Simulation summary

Calculations on the (100) surface of Ga3AsP2 (space group Cmc21) (17.5 Å film) with DFT (LDA) yield an ionization potential of 5.30 eV.